Calculated properties

| crystal | case | method | remark | result |
|---|---|---|---|---|
| amorphous indium-zinc oxide (5:1 In:Zn) | In atom (bonded to 6 O; 2.96 Å from the defect) at interstitial H (charge -1; as H on metal; nearest metals In at 1.8 Å, In at 1.9 Å, In at 3.0 Å, In at 3.5 Å and Zn at 3.6 Å) | LAK on r²SCAN geometries | such values missed their lab check, which had only other elements; a learned potential made the glass; usually not the lowest form at this charge | quadrupole coupling C_Q of ¹¹⁵In -231 MHz |
| amorphous In-Ga oxide (In:Ga = 2:1) | In atom (bonded to 7 O; to 6 O without the defect; 3.98 Å from the defect) at interstitial H (charge -1; as H on metal; nearest metals In at 1.8 Å, Ga at 2.5 Å, Ga at 2.8 Å, Ga at 2.9 Å and Ga at 3.0 Å) | LAK on r²SCAN geometries | such values missed their lab check, which had only other elements; a learned potential made the glass; usually not the lowest form at this charge; includes a lasting rearrangement of the glass | quadrupole coupling C_Q of ¹¹⁵In 223 MHz |
| amorphous indium-gallium oxide (1:1 In:Ga) | In atom (bonded to 6 O; 2.99 Å from the defect) at interstitial H (charge -1; as H on metal; nearest metals Ga at 1.5 Å, Ga at 1.7 Å, Ga at 2.9 Å, In at 3.0 Å and In at 3.3 Å) | HSE06 on r²SCAN geometries | such values missed their lab check, which had only other elements; a learned potential made the glass; usually not the lowest form at this charge | quadrupole coupling C_Q of ¹¹⁵In -239 MHz |
| amorphous indium-zinc oxide (1:3 In:Zn) | In atom (bonded to 5 O; to 4 O without the defect; 2.82 Å from the defect) at two interstitial H from a split H2 (charge 0; as one H on metal and a hydroxyl; the metals nearest to either H are Zn at 1.6 Å, Zn at 1.7 Å, Zn at 2.5 Å, Zn at 2.5 Å and In at 2.7 Å) | r²SCAN | such values missed their lab check, which had only other elements; a learned potential made the glass; includes a lasting rearrangement of the glass | quadrupole coupling C_Q of ¹¹⁵In -142 MHz; field-gradient asymmetry η 0.24 |
| amorphous In-Zn oxide (In:Zn = 1:1) | In atom (bonded to 6 O; 3.86 Å from the defect) at an O vacancy (charge 0; the missing O was bonded to 3 In and 1 Zn; nearest metals Zn at 1.6 Å, In at 2.0 Å, In at 2.0 Å, In at 2.9 Å and In at 3.1 Å) | HSE06 on r²SCAN geometries | such values missed their lab check, which had only other elements; a learned potential made the glass | quadrupole coupling C_Q of ¹¹⁵In 244 MHz |
| amorphous In-Zn oxide (In:Zn = 2:1) | In atom (bonded to 5 O; 3.96 Å from the defect) at an O vacancy holding one H (charge +1; as H on metal; the missing O was bonded to 4 In; nearest metals In at 1.9 Å, In at 2.4 Å, In at 2.4 Å, In at 2.8 Å and Zn at 3.5 Å) | HSE06 on r²SCAN geometries | such values missed their lab check, which had only other elements; a learned potential made the glass | quadrupole coupling C_Q of ¹¹⁵In 447 MHz |
| amorphous 3:1:1 indium-gallium-zinc oxide | In atom (bonded to 6 O; 3.76 Å from the defect) at interstitial H (charge -1; as H on metal; nearest metals In at 1.7 Å, Ga at 2.4 Å, Ga at 2.9 Å, In at 2.9 Å and In at 3.2 Å) | r²SCAN | such values missed their lab check, which had only other elements; a learned potential made the glass; usually not the lowest form at this charge | quadrupole coupling C_Q of ¹¹⁵In 162 MHz; field-gradient asymmetry η 0.83 |
| amorphous 3:2:1 indium-gallium-zinc oxide | In atom (bonded to 5 O; 3.64 Å from the defect) at interstitial H (charge -1; as H on metal; nearest metals Ga at 1.7 Å, Ga at 1.9 Å, Ga at 2.8 Å, Ga at 2.9 Å and In at 3.3 Å) | LAK on r²SCAN geometries | such values missed their lab check, which had only other elements; a learned potential made the glass; usually not the lowest form at this charge | quadrupole coupling C_Q of ¹¹⁵In -343 MHz |
| amorphous 2:1:2 indium-gallium-zinc oxide | In atom (bonded to 6 O at 2.12 to 2.35 Å), melt-quench model no. 6, without defects | HSE06 on r²SCAN geometries | such values missed their lab check, which had only other elements; a learned potential made the glass | quadrupole coupling C_Q of ¹¹⁵In 99 MHz |
| amorphous 10:1:1 indium-gallium-zinc oxide | In atom (bonded to 6 O at 2.06 to 2.51 Å), melt-quench model no. 6, without defects | r²SCAN | such values missed their lab check, which had only other elements; a learned potential made the glass | quadrupole coupling C_Q of ¹¹⁵In -342 MHz; field-gradient asymmetry η 0.72 |
| amorphous In-Ga-Zn oxide (In:Ga:Zn = 5:1:3) | In atom (bonded to 6 O; 3.36 Å from the defect) at an O vacancy (charge +2; the missing O was bonded to 1 In, 1 Ga and 1 Zn; nearest metals Ga at 1.8 Å, Zn at 2.1 Å, In at 2.4 Å, Zn at 3.3 Å and In at 3.4 Å) | r²SCAN | such values missed their lab check, which had only other elements; a learned potential made the glass | quadrupole coupling C_Q of ¹¹⁵In 209 MHz; field-gradient asymmetry η 0.56 |
| amorphous indium-gallium oxide (3:1 In:Ga) | In atom (bonded to 6 O; 2.65 Å from the defect) at interstitial H (charge +1; as a hydroxyl; nearest metals In at 2.5 Å, In at 2.7 Å, In at 2.9 Å, In at 3.2 Å and In at 3.3 Å) | r²SCAN | such values missed their lab check, which had only other elements; a learned potential made the glass | quadrupole coupling C_Q of ¹¹⁵In -168 MHz; field-gradient asymmetry η 0.72 |
| amorphous-phase In2O3 | In atom (with a share of the trapped electrons; neighbours O at 2.13, 2.23, 2.27 and 2.31 Å; nearest metal In at 2.85 Å; 1.89 Å from the defect) at an O vacancy holding one H (charge -1; as H on metal; the missing O was bonded to 3 In; nearest metals In at 1.7 Å, In at 1.9 Å, In at 2.2 Å, In at 3.3 Å and In at 3.7 Å) | HSE06 on r²SCAN geometries | such values missed their lab check, which had only other elements; a learned potential made the glass; the structure isn't a minimum in HSE06; it may ionize in a larger cell; metals trap two of the electrons, and in HSE06 such forms are almost never as stable as charge +1 | quadrupole coupling C_Q of ¹¹⁵In 220 MHz; field-gradient asymmetry η 0.65 |
| InGaZnO4 (amorphous, quench rate = 3 K/ps) | In atom (bonded to 7 O at 2.17 to 2.52 Å), melt-quench model no. 6, without defects | HSE06 on r²SCAN geometries | such values missed their lab check, which had only other elements; a learned potential made the glass | quadrupole coupling C_Q of ¹¹⁵In -202 MHz |
| amorphous In-Zn oxide (In:Zn = 1:2) | In atom (bonded to 5 O; 3.65 Å from the defect) at an O vacancy holding one H (charge +1; as H on metal; the missing O was bonded to 2 In and 2 Zn; nearest metals Zn at 2.0 Å, In at 2.1 Å, Zn at 2.1 Å, In at 2.5 Å and Zn at 2.9 Å) | LAK on r²SCAN geometries | such values missed their lab check, which had only other elements; a learned potential made the glass; the sign means little, as η is near 1 | quadrupole coupling C_Q of ¹¹⁵In -107 MHz |
| amorphous 1:3:6 indium-gallium-zinc oxide | In atom (bonded to 6 O; 3.59 Å from the defect) at interstitial H (charge -1; as H on metal; nearest metals Zn at 1.7 Å, Zn at 1.8 Å, Zn at 1.9 Å, Zn at 2.4 Å and Ga at 3.1 Å) | r²SCAN | such values missed their lab check, which had only other elements; a learned potential made the glass; usually not the lowest form at this charge; includes a lasting rearrangement of the glass | quadrupole coupling C_Q of ¹¹⁵In -201 MHz; field-gradient asymmetry η 0.75 |
| amorphous indium-gallium oxide (1:2 In:Ga) | In atom (bonded to 5 O; 3.12 Å from the defect) at an O vacancy holding one H (charge +1; as H on metal; the missing O was bonded to 2 In and 1 Ga; nearest metals Ga at 1.9 Å, In at 2.7 Å, Ga at 3.0 Å, Ga at 3.2 Å and In at 3.2 Å) | HSE06 on r²SCAN geometries | such values missed their lab check, which had only other elements; a learned potential made the glass | quadrupole coupling C_Q of ¹¹⁵In 208 MHz |
| amorphous 2:3:1 indium-gallium-zinc oxide | In atom (bonded to 4 O; to 5 O without the defect; 2.80 Å from the defect) at an O vacancy (charge 0; the missing O was bonded to 3 In and 1 Ga; nearest metals In at 1.7 Å, In at 2.3 Å, Ga at 2.5 Å, Ga at 2.8 Å and In at 2.8 Å) | r²SCAN | such values missed their lab check, which had only other elements; a learned potential made the glass | quadrupole coupling C_Q of ¹¹⁵In -182 MHz; field-gradient asymmetry η 0.31 |
| amorphous indium-gallium oxide (1:5 In:Ga) | In atom (bonded to 6 O; 3.49 Å from the defect) at an O vacancy (charge 0; the missing O was bonded to 3 Ga; nearest metals Ga at 1.5 Å, Ga at 2.0 Å, Ga at 2.1 Å, In at 3.5 Å and Ga at 3.7 Å) | r²SCAN | such values missed their lab check, which had only other elements; a learned potential made the glass | quadrupole coupling C_Q of ¹¹⁵In 116 MHz; field-gradient asymmetry η 0.36 |
| amorphous 2:1:3 indium-gallium-zinc oxide | In atom (bonded to 6 O; 3.71 Å from the defect) at an O vacancy (charge +2; the missing O was bonded to 2 Ga and 2 Zn; nearest metals Ga at 1.9 Å, Zn at 2.4 Å, Ga at 2.4 Å, Zn at 2.5 Å and Zn at 3.6 Å) | LAK on r²SCAN geometries | such values missed their lab check, which had only other elements; a learned potential made the glass; includes a lasting rearrangement of the glass | quadrupole coupling C_Q of ¹¹⁵In -184 MHz |
| amorphous 2:1:1 indium-gallium-zinc oxide | In atom (bonded to 6 O; 3.60 Å from the defect) at an O vacancy (charge +2; the missing O was bonded to 1 In and 2 Ga; nearest metals Ga at 1.7 Å, Ga at 2.2 Å, In at 2.3 Å, Zn at 3.1 Å and In at 3.3 Å) | r²SCAN | such values missed their lab check, which had only other elements; a learned potential made the glass; includes a lasting rearrangement of the glass | quadrupole coupling C_Q of ¹¹⁵In -170 MHz; field-gradient asymmetry η 0.82 |